crystal	case	method	remark	result
neutral B atom interacting with a neutral Te atom in vacuum	lowest electronic state found, classical scattering by the repulsive part of the potential, B striking Te at rest, by laboratory energy	scalar-relativistic r2SCAN	not checked against measurements	nuclear stopping cross-section εn at an incident energy of 108 eV 43.7 eV Å²; nuclear stopping cross-section εn at an incident energy of 325 eV 72.1 eV Å²; nuclear stopping cross-section εn at an incident energy of 1085 eV 111 eV Å²; nuclear stopping cross-section εn at an incident energy of 3254 eV 140 eV Å²
an isolated pair of neutral Sc and Au atoms	lowest electronic state found, classical scattering by the repulsive part of the potential, Sc striking Au at rest, by laboratory energy	scalar-relativistic r2SCAN	not checked against measurements	nuclear stopping cross-section εn at an incident energy of 123 eV 161 eV Å²; nuclear stopping cross-section εn at an incident energy of 368 eV 308 eV Å²; nuclear stopping cross-section εn at an incident energy of 1228 eV 578 eV Å²; nuclear stopping cross-section εn at an incident energy of 3685 eV 924 eV Å²
neutral Co atom interacting with a neutral Zn atom in vacuum	lowest electronic state found, classical scattering by the repulsive part of the potential, Co striking Zn at rest, by laboratory energy	scalar-relativistic r2SCAN	not checked against measurements	nuclear stopping cross-section εn at an incident energy of 190 eV 327 eV Å²; nuclear stopping cross-section εn at an incident energy of 570 eV 609 eV Å²; nuclear stopping cross-section εn at an incident energy of 1901 eV 1060 eV Å²; nuclear stopping cross-section εn at an incident energy of 5704 eV 1650 eV Å²
neutral V atom interacting with a neutral Cr atom in vacuum	lowest electronic state found, classical scattering by the repulsive part of the potential, V striking Cr at rest, by laboratory energy	scalar-relativistic r2SCAN	not checked against measurements	nuclear stopping cross-section εn at an incident energy of 198 eV 273 eV Å²; nuclear stopping cross-section εn at an incident energy of 594 eV 522 eV Å²; nuclear stopping cross-section εn at an incident energy of 1980 eV 974 eV Å²; nuclear stopping cross-section εn at an incident energy of 5939 eV 1450 eV Å²
an isolated pair of neutral In and Ir atoms	lowest electronic state found, classical scattering by the repulsive part of the potential, Ir striking In at rest, by laboratory energy	scalar-relativistic r2SCAN	not checked against measurements	nuclear stopping cross-section εn at an incident energy of 267 eV 692 eV Å²; nuclear stopping cross-section εn at an incident energy of 802 eV 1370 eV Å²; nuclear stopping cross-section εn at an incident energy of 2674 eV 2640 eV Å²; nuclear stopping cross-section εn at an incident energy of 8022 eV 4480 eV Å²
an isolated pair of neutral Co and Pd atoms	lowest electronic state found, classical scattering by the repulsive part of the potential, Co striking Pd at rest, by laboratory energy	scalar-relativistic r2SCAN	not checked against measurements	nuclear stopping cross-section εn at an incident energy of 155 eV 277 eV Å²; nuclear stopping cross-section εn at an incident energy of 466 eV 527 eV Å²; nuclear stopping cross-section εn at an incident energy of 1554 eV 988 eV Å²; nuclear stopping cross-section εn at an incident energy of 4661 eV 1620 eV Å²
neutral Ni atom interacting with a neutral Pt atom in vacuum	lowest electronic state found, classical scattering by the repulsive part of the potential, Pt striking Ni at rest, by laboratory energy	scalar-relativistic r2SCAN	not checked against measurements	nuclear stopping cross-section εn at an incident energy of 432 eV 653 eV Å²; nuclear stopping cross-section εn at an incident energy of 1297 eV 1280 eV Å²; nuclear stopping cross-section εn at an incident energy of 4324 eV 2470 eV Å²; nuclear stopping cross-section εn at an incident energy of 12971 eV 4190 eV Å²
an isolated pair of neutral Al and Ti atoms	lowest electronic state found, classical scattering by the repulsive part of the potential, Ti striking Al at rest, by laboratory energy	scalar-relativistic r2SCAN	not checked against measurements	nuclear stopping cross-section εn at an incident energy of 277 eV 404 eV Å²; nuclear stopping cross-section εn at an incident energy of 832 eV 671 eV Å²; nuclear stopping cross-section εn at an incident energy of 2774 eV 979 eV Å²; nuclear stopping cross-section εn at an incident energy of 8322 eV 1310 eV Å²
neutral Al atom interacting with a neutral K atom in vacuum	lowest electronic state found, classical scattering by the repulsive part of the potential, Al striking K at rest, by laboratory energy	scalar-relativistic r2SCAN	not checked against measurements	nuclear stopping cross-section εn at an incident energy of 169 eV 274 eV Å²; nuclear stopping cross-section εn at an incident energy of 507 eV 422 eV Å²; nuclear stopping cross-section εn at an incident energy of 1690 eV 611 eV Å²; nuclear stopping cross-section εn at an incident energy of 5070 eV 773 eV Å²
neutral Ga atom interacting with a neutral Ba atom in vacuum	lowest electronic state found, classical scattering by the repulsive part of the potential, Ga striking Ba at rest, by laboratory energy	scalar-relativistic r2SCAN	not checked against measurements	nuclear stopping cross-section εn at an incident energy of 151 eV 331 eV Å²; nuclear stopping cross-section εn at an incident energy of 452 eV 608 eV Å²; nuclear stopping cross-section εn at an incident energy of 1508 eV 1130 eV Å²; nuclear stopping cross-section εn at an incident energy of 4523 eV 1780 eV Å²
an isolated pair of neutral Be and Sr atoms	lowest electronic state found, classical scattering by the repulsive part of the potential, Sr striking Be at rest, by laboratory energy	scalar-relativistic r2SCAN	not checked against measurements	nuclear stopping cross-section εn at an incident energy of 1072 eV 438 eV Å²; nuclear stopping cross-section εn at an incident energy of 3217 eV 664 eV Å²; nuclear stopping cross-section εn at an incident energy of 10722 eV 936 eV Å²; nuclear stopping cross-section εn at an incident energy of 32167 eV 1080 eV Å²
neutral Li atom interacting with a neutral Se atom in vacuum	lowest electronic state found, classical scattering by the repulsive part of the potential, Li striking Se at rest, by laboratory energy	scalar-relativistic r2SCAN	not checked against measurements	nuclear stopping cross-section εn at an incident energy of 109 eV 28.4 eV Å²; nuclear stopping cross-section εn at an incident energy of 326 eV 43.7 eV Å²; nuclear stopping cross-section εn at an incident energy of 1088 eV 58.1 eV Å²; nuclear stopping cross-section εn at an incident energy of 3264 eV 64.9 eV Å²